Simulation summary

| Crystal | Symmetry | System | Theory | Remark | Result |
|---|---|---|---|---|---|
| niobium trialuminide | I4/mmm, tetragonal | Ge incorporated on the Al sublattice, lowest-energy inequivalent site, rich limits bounded by the elemental phases or spontaneous vacancy formation, competing compounds not considered | RPBE on r²SCAN geometries | not checked against measurements | solution energy of Ge under Nb-rich conditions, relative to bulk Ge -0.07 eV; solution energy of Ge under Al-rich conditions, relative to bulk Ge 0.49 eV |
| TiN(111) slab capped by a complete O plane in place of the next N plane, with one O–H bond per three capping O atoms | - | N atom (in C12H35HfN4; bonded to H, 2 C and Hf; donating an H bond to O; one of 3 alike) of reacted Hf(NEtMe)4 (turned into C12H35HfN4 (with H3 from the slab, on O)), areal coverage of 0.62 per square nanometer | r²SCAN on r²SCAN+rVV10 geometries | an idealized termination; other products may be lower | ground-state Bader charge of N -1.29 e; max–min spread in initial-state N 1s chemical shifts among like atoms 0.12 eV |
| amorphous In-Zn-O with In:Zn = 5:1 | - | O atom (bonded to 3 In; to 4 In without the defect; 1.81 Å from the defect) at an O vacancy (charge +2; the missing O was bonded to 3 In; nearest metals In at 1.9 Å, In at 2.0 Å, In at 2.2 Å, In at 3.7 Å and In at 3.9 Å) | LAK on r²SCAN geometries | such values missed their lab check; a learned potential made the glass | ¹⁷O C_Q 5.06 MHz |
| ordered Hf0.5Zr0.5O2 | Pc, monoclinic | complex formed by Ti incorporated on the Hf sublattice and a H interstitial defect, polar orthorhombic phase, Hf and Zr in alternate (001) planes, charge 0, spin 1/2, about C1 symmetry, nucleus: Ti with 7 O at 2.08 to 2.36 Å and 1 H at 2.30 Å, part of the defect and with the most spin | DD-PBE0 on HSE06 geometries | - | Voronoi atomic spin population ρ 0.896 electrons |
| ZnTe (F-43m) with In replacing 3.12% of the Zn atoms (5.6×10²⁰ cm⁻³) | - | neutral dopants in a periodic supercell, lattice constants fixed at the undoped r2SCAN+rVV10 values, without SOC | DFT-r2SCAN | not checked against measurements; its carriers are neither clearly free nor bound; the conduction band edge is ill-defined | ΔE on doping of the lowest split CBM level (minority spin) -0.143 eV; spectral wt. (lowest CB-edge sublevel, minority spin) 53 %; shift of the second-lowest minority-spin CBM-derived level upon doping 0.076 eV; minority-spin spectral weight of the second-lowest CBM sublevel 45 % |
| amorphous InGaZnO4 with 6.9 OH/nm² | - | band of the O-H stretch of OH bonded to Ga (one mode per cell) at the reacting site before the step O-H* + MoO2Cl2 → O-MoO2Cl* + HCl, cell covering 1.2 square nanometres | r²SCAN+rVV10 | not checked against measurements; one small patch, and a learned potential made the glass | per-cell infrared absorption intensity for light polarized normal to the surface 7.9 km/mol |
| the aqueous cleavage of the Al-P bond of AlCl2(H2O)-PH2 (a cluster model of AlP) by OH⁻ | - | 3 further explicit waters, etchant at 1 mol/L, hydrolysis | PBE0-D3(BJ)/SMD//B3LYP-D4 | this method missed its lab check; a lower path may exist; the metal has fewer neighbors than in many solids, so may react far more easily than its film; the metal may hold too few waters; ωB97M-V's barriers on metals are below measured ones | ΔG‡(25 °C, largest rise from reactants or any earlier minimum) 51.6 kJ mol⁻¹; log10 of the reaction rate per bond in 1/s from the Eyring equation at 25 °C with 1 M etchant 3.8 |
| rutile tin(IV) oxide | - | complex formed by Nb incorporated on the Sn sublattice and the Sn vacancy, charge -2, spin 1/2, about C1 symmetry, nucleus: Sn with 6 O at 2.06 to 2.07 Å, 3.56 Å from the atom with the most spin | DD-PBE0 on HSE06 geometries | - | Voronoi atomic spin population ρ -0.001 electrons |
| diamond cubic Si | Fd-3m | S on Si's site next to Sb on Si's site, in its lowest form at each charge | DD-r²SCAN | - | relaxation volume ΔV_rel of the 0 charge state 9.9 Å3; slope of the defect formation energy versus biaxial strain in the (001) plane (tensile positive) for charge state 0 -77 meV/%; minimum ∂E_form/∂ε over orientations, uniaxial tension along [110] with lateral relaxation, charge state 0 -71 meV/%; highest slope of formation energy vs. tensile strain among defect orientations, uniaxial stress along [110], charge 0 -1 meV/% |
| α-cristobalite SiO2(101) slab bearing 4.9 single silanols (≡Si-OH) per square nanometer of surface | - | band of the Ru-N stretch of NH bonded to N and Ru (one mode per cell) at the reacting site after the step O-Ru(EtCp)* + N2H4 → O-Ru(NHNH2)* + EtCpH (earlier: Ru(EtCp)(dmpd) binds at O-H and loses dmpd as Hdmpd; dmpd = 2,4-dimethylpentadienyl), cell covering 1.6 square nanometres | rev-vdW-DF2 | not checked against measurements; the product may have lower forms; less sure, as it couples to atoms that were held | per-cell infrared absorption intensity for light polarized normal to the surface 1.1 km/mol |
| Mo(CH2CHCHCH2)3* → Mo(CH2CHCHCH2)2(CH2CHCHCH)* + H* on Mo(110) already carrying 9.1 × 10¹⁴ NH/cm² | - | 1.75 nm² of surface per periodic cell | harmonic transition-state theory on r²SCAN+rVV10//rev-vdW-DF2 | the same calculation in rev-vdW-DF2 missed its lab check on clean surfaces' barriers; the layer has a lower arrangement that the search missed; the barrier may be too low, as DFT didn't follow the whole path; any barrier to entering the layer is left out; may be too fast, as any rise to the separated fragments isn't counted | log₁₀ of the reaction probability per gas-surface collision at 300 °C, without blocking by the layer 0.0 |
| pristine β-Si3N4(0001) | - | C atom (in C3H7O; bonded to H, O and 2 C) of reacted iPrOH (split into C3H7O (on Si) and H (on N)), areal coverage of 0.67 per square nanometer | r²SCAN on r²SCAN+rVV10 geometries | the surface is metastable, as it has a lower form; other products may be lower | ground-state Bader charge of C 0.52 e; final-state Bader charge of C, including the core-hole charge -0.56 e; Bader electrons gained by the adsorbate upon core-hole creation (overestimates the charge transfer) 0.12 |
| amorphous In-Ga-O with In:Ga = 3:1 | - | In atom (bonded to 7 O at 2.12 to 2.37 Å), quenched, defect-free, sample ID 5 | LAK on r²SCAN geometries | such values missed their lab check, which had only other elements; a learned potential made the glass | C_Q (e²qQ/h) of ¹¹⁵In 189 MHz |
| 4H-SiC(0001), with one OH on each top Si atom | - | band of the Si-O stretch of OH bonded to Si (the higher in wavenumber of 2 such; one mode per cell), 1.0 nm² cell | r²SCAN+rVV10 | an idealized termination | harmonic normal-mode frequency 948 1/cm; vibrational wavenumber in the harmonic approximation with hydrogen exchanged for deuterium 945 1/cm |
| molybdenum hemicarbide | Pbcn, orthorhombic | Bi incorporated on the Mo sublattice, element-rich limits at μ_i = μ_i(pure element) or where a vacancy formation energy reaches zero, other compounds neglected | optB86b-vdW on r²SCAN geometries | not checked against measurements | solution energy of Bi under Mo-rich conditions, relative to bulk Bi 5.22 eV; solution energy of Bi under C-rich conditions, relative to bulk Bi 4.95 eV |
| monoclinic (P21/c) Hf0.5Zr0.5O2 with Ga on 9.38% of the cation sites and P on 9.38% of the cation sites | - | stress-free, one quasi-random Hf13Zr13Ga3P3O64 cell | r²SCAN+rVV10 | not checked against measurements | minimum pseudocubic lattice parameter 5.080 angstrom; length of the middle pseudocubic axis 5.187 angstrom; longest edge of the pseudocubic cell 5.352 angstrom |
| Zr(C2H5)I3* + H* → ZrI3* + C2H6* step on Al-terminated ZrAl3(110) with the D0₂₃ structure | - | - | r²SCAN+rVV10//rev-vdW-DF2 | the same calculation in rev-vdW-DF2 missed its lab check | activation energy E_a (reference: reactants adsorbed separately) 0.78 eV |
| polar o-Hf0.25Zr0.75O2 with 12.5% of the cations replaced by La and 3.12% of the O sites left vacant as compensation | - | zero stress, single Zr21Hf7La4O62 SQS, single domain, axis 1 ∥ long axis, axis 3 ∥ P (fluorite reference) | DFT (LDA) | not checked against measurements; the polar phase is strongly distorted | piezoelectric tensor component e33 -0.40 C/m²; piezoelectric tensor component e31 0.59 C/m²; piezoelectric tensor component e32 -0.50 C/m²; piezoelectric tensor component e15 0.23 C/m²; piezoelectric tensor component e24 0.80 C/m² |
| Al substituting for Ru at the Σ7 (321)[-111] symmetric tilt grain boundary in CsCl-type RuAl | - | substituting for Ru 1.4 Å from the boundary plane, one antisite atom per 1.00 nm² | DFT-r2SCAN | not checked against measurements | E_seg relative to a substitutional site in bulk RuAl (negative if bound) -0.45 eV |
| added fluorine atom in amorphous Ti42C17N41 | - | ensemble average over cells, tunneling effects ignored | PBEsol + harmonic transition-state theory on rescaled r²SCAN geometries and vibrations | not checked against measurements; a site's energy may be too low, if the glass itself settled; a cell of the glass isn't fully settled; the settled glass's own saddles weren't calculated, which makes the barrier unsure; a most stable site has a host atom moved to another place, and a lower one may have been missed; the glass itself settled at a site, which makes this unsure; for H in metallic glasses such barriers are mostly above the measured ones; a learned potential made the glass; may be off by several orders of magnitude | log10 of the diffusion coefficient in m²/s at 25 °C -53.2; log10 of the diffusion coefficient in m²/s at 100 °C -43.9; log10 of the diffusion coefficient in m²/s at 400 °C -27.4 |
| Al3Hf | I4/mmm, tetragonal | freestanding 0.7-nm-thick (112)-oriented thin film, D0₂₂ (tI8) phase, 3-atomic-layer film, temperature 300 K, current flowing along [1-10] | PBEsol + non-self-consistent spin-orbit coupling on rescaled r²SCAN geometries | not checked against measurements | ballistic Landauer conductance per unit width at μ − E_F = -0.2 eV 4.42 G₀/nm; ballistic Landauer conductance per unit width at μ − E_F = -0.1 eV 4.18 G₀/nm; ballistic Landauer conductance per unit width at μ − E_F = +0.1 eV 3.85 G₀/nm; ballistic Landauer conductance per unit width at μ − E_F = +0.2 eV 3.47 G₀/nm |
| amorphous In-Ga-O with In:Ga = 2:1 | - | In atom (with a share of the trapped electrons; neighbours O at 2.10, 2.18, 2.26, 2.26 and 2.33 Å; nearest metal In at 3.13 Å; 1.9 Å from the defect) at an O vacancy (charge 0; the missing O was bonded to 4 In; nearest metals In at 1.8 Å, In at 1.9 Å, In at 2.4 Å, In at 2.5 Å and Ga at 3.5 Å) | HSE06 on r²SCAN geometries | such values missed their lab check, which had only other elements; a learned potential made the glass; the sign means little, as η is near 1 | C_Q (e²qQ/h) of ¹¹⁵In 195 MHz; asymmetry parameter η of the electric field gradient tensor 0.87 |
| ordered Ga0.875Al0.125As | F-43m, cubic | Mo interstitial defect, ordered alloy | r²SCAN with HSE06 band edges | a lower state may be missing; spin-orbit coupling matters here, and is left out; less sure for a partly filled d or f shell | ε(2+/+) − E_v 0.33 eV; E_c − ε(2+/+) 1.15 eV; ε(+/0) − E_v 0.78 eV; E_c − ε(+/0) 0.71 eV |
| zinc-blende aluminium arsenide | - | complex formed by O incorporated on the As sublattice and Si incorporated on the Al sublattice, charge 0, C3v symmetry, local vibrational mode: the 5th highest of 8, shared by the defect's O and Si, in a phonon gap | DFT-r2SCAN | - | fraction of the mode's kinetic energy localized on the defect's O atom 0.34; fraction of the mode's kinetic energy localized on the defect's Si atom 0.33; highest single-atom kinetic energy fraction of the mode among 3 Al neighbors at 1.90 Å from the defect O atom 0.04; fraction of the mode's kinetic energy on an Al atom 1.90 Å from the defect's O (2nd largest fraction among 3 such atoms) 0.04; fractional contribution to the mode's kinetic energy from the 3rd largest contributor of 3 aluminum atoms 1.90 Å from the defect's oxygen 0.03; tilt of the defect O atom's oscillation direction away from ⟨111⟩ 0 deg |
| gaseous Mo(NtBu)2(NH2) | - | name: amidobis(tert-butylimido)molybdenum | G0W0@ωB97X-D3(BJ)//ωB97X-D3(BJ) | not checked against measurements | IE of occupied level 1, numbered from the top with degenerate levels merged 7.3 eV; IE of occupied level 2, numbered from the top with degenerate levels merged 8.7 eV; IE of occupied level 3, numbered from the top with degenerate levels merged 9.0 eV; IE of occupied level 4, numbered from the top with degenerate levels merged 9.9 eV; IE of occupied level 5, numbered from the top with degenerate levels merged 10.1 eV; IE of occupied level 6, numbered from the top with degenerate levels merged 10.3 eV |
| amorphous Ga-Zn-O with Ga:Zn = 1:1 | - | O atom (bonded to 1 Ga and 2 Zn; 3.13 Å from the defect) at interstitial H (charge +1; as a hydroxyl; nearest metals Zn at 2.3 Å, Zn at 2.4 Å, Zn at 2.4 Å, Zn at 2.6 Å and Ga at 3.6 Å) | DFT-r2SCAN | such values missed their lab check; a learned potential made the glass | ¹⁷O C_Q 4.99 MHz; asymmetry parameter η of the electric field gradient tensor 0.84 |
| amorphous In-Ga-O with In:Ga = 1:5 | - | Ga atom (bonded to 4 O; 3.00 Å from the defect) at interstitial H (charge -1; as a hydroxyl; nearest metals Ga at 2.6 Å, Ga at 2.6 Å, Ga at 2.7 Å, Ga at 2.8 Å and Ga at 3.0 Å) | DFT-r2SCAN | not checked against measurements; a learned potential made the glass; metals trap two of the electrons, and in HSE06 such forms are almost never as stable as charge +1; includes a lasting rearrangement of the glass; without the cell's charged background, about 0.2 eV higher per unit of positive charge; with the core hole its sign may differ | initial-state contribution to the Ga 1s binding energy shift from the average over Ga atoms in the defect-free film 0.15 eV; Ga 1s binding energy shift in the initial-state approximation, relative to the same atom without the defect -0.15 eV |
| β-gallium sesquioxide | C2/m, monoclinic | complex formed by Be incorporated on the Ga sublattice and Ca incorporated on the Ga sublattice, charge 0, at a 6-fold site of Ga and a 4-fold site of Ga, C1 symmetry, atom: the defect's O, with 1 O, 1 Be, 1 Ga and 1 Ca as neighbours | DFT-r2SCAN | - | ω_E (stiffest axis, all other atoms clamped) 632 1/cm; second-highest vibrational wavenumber from the single-atom partial Hessian (all other atoms frozen) 440 1/cm; Einstein wavenumber along the softest principal axis (all other atoms fixed) 277 1/cm |
| tungsten interstitial in amorphous W2C | - | starting positions at the largest voids, after relaxation, mean over sites | RPBE on r²SCAN geometries | the same calculation in r2SCAN missed its lab check; a learned potential made the glass; the glass settled further at some sites; an estimate, as the glass settled further at some sites; a lower path may be missing; some hops don't start from their lowest state; single hops understate the barrier to diffusion | transition-state solution energy for the easiest hop, relative to bulk tungsten 2.99 eV |
| wurtzite-phase ZnO (0001) layer between two grounded N-terminated ZrN (111) contacts | - | 8 cation planes thick, rock-salt ZrN strained to fit the film, abrupt single-domain model, at the interface that the polarization points away from | r²SCAN+rVV10 | not checked against measurements | interface distance d from the film's terminal cations to the electrode's first atomic layer 2.43 angstrom; rumpling of the electrode's first atomic plane 0.00 angstrom; QTAIM charge per unit area on the closer half of the electrode 2.20 e/nm²; average atoms-in-molecules (AIM) charge q(O) of the film's outermost oxygen -1.22 e; furthest extent of the film's oxygen beyond its last cation layer towards the electrode 0.55 angstrom |
| free-standing (0001) film of hexagonal La2O3, space group P-3m1, 4 cation layers thick | - | Miller indices referred to a 3.9 × 3.9 × 6.1 Å cell, 2×2 surface cell, 1 NH3 adsorbed per 53 Å² cell on each surface | HSE06 on r²SCAN+rVV10 geometries | not checked against measurements | γ_surf (mean of both faces, relative to the crystal and free NH3 at 0 K) 0.59 J/m^2; energy relative to bulk h-phase (P-3m1) and molecular NH3 at 0 K 245.1 meV per cation; ΔE per adsorbed NH3 with respect to the clean film (negative when adsorption is favored) -0.456 eV |
| amorphous In-Zn-O with In:Zn = 1:2 | - | Zn atom (bonded to 4 O; 3.87 Å from the defect) at an O vacancy holding one H (charge +1; as H on metal; the missing O was bonded to 1 In and 3 Zn; nearest metals Zn at 1.9 Å, Zn at 1.9 Å, In at 2.4 Å, Zn at 2.8 Å and In at 3.0 Å) | LAK on r²SCAN geometries | such values missed their lab check; a learned potential made the glass; includes a lasting rearrangement of the glass | ⁶⁷Zn quadrupolar coupling constant C_Q -20.8 MHz |